crystal, symmetry, case, functional, result
Sr3BeN2O, P4/mmm, "Ga substituting for Be, 1 in 4", MS1, total spin magnetic moment of the cell 0.926 Bohr magnetons; largest local magnetic moment (spin contribution) 0.103 Bohr magnetons
Pd2ScLa, No. 123, "(110)-oriented surface, film 4.8 angstroms in thickness", hybrid DFT (HSE06), WF 2.82 eV